Simulation summary

the gas-phase ligand exchange ZnCl2 + Si2H6 → ZnHCl + SiH3SiH2Cl by ωB97X-D3(BJ) => reaction entropy at 298 K and 1 bar 18.0 J/(mol K), zero-point contribution to the reaction enthalpy -1.2 kJ/mol
gas-phase ligand exchange between Nb(CH3O)5 and Si2H6 to form NbH(CH3O)4 and CH3OSiH2SiH3 by ωB97X-D3(BJ) => reaction entropy at 298 K and 1 bar 21.2 J/(mol K), zero-point contribution to the reaction enthalpy 1.5 kJ/mol
H + TiBr4 → HBr + TiBr3 (abstraction, gas phase) by ωB97X-D3(BJ) => reaction entropy at 298 K and 1 bar 59.3 J/(mol K), zero-point contribution to the reaction enthalpy 12.2 kJ/mol
reaction of SiH2Cl2 with CH3OH to form SiHCl2OCH3 and H2 in the gas phase by ωB97X-D3(BJ) => reaction entropy at 298 K and 1 bar -40.2 J/(mol K), zero-point contribution to the reaction enthalpy -16.8 kJ/mol
the gas-phase ligand exchange Pt(CH3)3Cp + BH3 → PtH(CH3)2Cp + BH2CH3 by ωB97X-D3(BJ) => reaction entropy at 298 K and 1 bar 17.9 J/(mol K), zero-point contribution to the reaction enthalpy 3.4 kJ/mol
gas-phase insertion NbH3Cp2 + SiH2 → NbH2(SiH3)Cp2 by ωB97X-D3(BJ) => reaction entropy at 298 K and 1 bar -166.4 J/(mol K), zero-point contribution to the reaction enthalpy 18.8 kJ/mol
insertion reaction HfF4 + SiH2 → Hf(SiH2F)F3 in the gas phase by ωB97X-D3(BJ) => reaction entropy at 298 K and 1 bar -128.4 J/(mol K), zero-point contribution to the reaction enthalpy 15.8 kJ/mol
the gas-phase ligand exchange RhH(CO)4 + Al(CH3)3 → Rh(CH3)(CO)4 + AlH(CH3)2 by ωB97X-D3(BJ) => reaction entropy at 298 K and 1 bar -2.7 J/(mol K), zero-point contribution to the reaction enthalpy 1.2 kJ/mol
gas-phase ligand exchange between B(CH3)3 and Zn(C2H5)2 to form B(CH2CH3)(CH3)2 and Zn(C2H5)(CH3) by ωB97X-D3(BJ) => reaction entropy at 298 K and 1 bar 13.8 J/(mol K), zero-point contribution to the reaction enthalpy -0.3 kJ/mol
gas-phase reaction Ru(EtCp)(dmpd) + Si(NH2)4 → Ru(NHSi(NH2)3)(dmpd) + EtCpH, second reactant: a molecular model of an amino group; surface modeled: silicon nitride; EtCpH: 1-ethylcyclopentadiene, dmpd: 2,4-dimethylpentadienyl by ωB97X-D3(BJ) (remark: the new group bends back onto the metal, which a surface may not allow) => reaction entropy at 298 K and 1 bar 28.9 J/(mol K), zero-point contribution to the reaction enthalpy -2.2 kJ/mol
the gas-phase protolysis MoCl4 + CH3CH(CH3)OH → Mo(CH3CH(CH3)O)Cl3 + HCl by ωB97X-D3(BJ) => reaction entropy at 298 K and 1 bar -16.0 J/(mol K), zero-point contribution to the reaction enthalpy -10.6 kJ/mol
gas-phase oxygen transfer MoO2(acac)2 + CO → MoO(acac)2 + CO2, acac: acetylacetonate by ωB97X-D3(BJ) => reaction entropy at 298 K and 1 bar -1.7 J/(mol K), zero-point contribution to the reaction enthalpy 8.1 kJ/mol